First-principles data

DFT (PBE) gives BaSc2Si2O8 (#147) a calculated lowest direct bandgap of 4.778 eV.